When Cd<sub>6</sub>S<sub>3</sub>TeSe<sub>2</sub> (P31m) is calculated with GGA-PBEsol (remark: doubtful: it includes the strain energy of another functional's geometry), the enthalpy of mixing ΔH<sub>mix</sub> from the P3m1 end members Cd<sub>2</sub>SSe and Cd<sub>2</sub>STe is -0.785 meV/atom.